tetragonal In₂Al₅Sb₇ in I-4m2 was studied in SevenNet-l3i5 (machine-learned potential) (remark: without LO-TO splitting), where its highest optical phonon frequency at Γ equals 279 cm-1.
Within PBEsol, zinc-blende AlP in F-43m (-3% (110) biaxial strain) (remark: without LO-TO splitting) is found to have a highest optical phonon frequency at Γ of 458 cm-1. In experiments on unstrained AlP (zincblende, F-43m), the zone-centre TO phonon is 54.62 meV (300 K).
Within PBE, trigonal ordered Cd₀.₅Zn₀.₅Se₀.₅Te₀.₅ in P3m1 (remark: without LO-TO splitting) is found to have a highest optical phonon frequency at Γ of 215 cm-1.
Within PET-OMAD-S+D3(BJ) (machine-learned potential), rhombohedral ordered AlTe₀.₅Se₀.₅ in R3m (remark: without LO-TO splitting) is found to have a highest optical phonon frequency at Γ of 444 cm-1.
trigonal Hg₆S₃Te₂Se in P31m (in the unit cell of Cd₆S₃Te₂Se) was studied in PBE (remark: without LO-TO splitting), where its highest optical phonon frequency at Γ equals 239 cm-1.
tetragonal Ca₂CoAg in P4/mmm was studied in MACE-MPA-0 (machine-learned potential) (remark: without LO-TO splitting), where its highest optical phonon frequency at Γ equals 185 cm-1.
Within SevenNet-l3i5 (machine-learned potential), orthorhombic AgMo₃ in Cmmm (remark: without LO-TO splitting) is found to have a highest optical phonon frequency at Γ of 216 cm-1.
tetragonal MgSnS₂ in P4/mmm was studied in PBE (remark: without LO-TO splitting), where its highest optical phonon frequency at Γ equals 168 cm-1.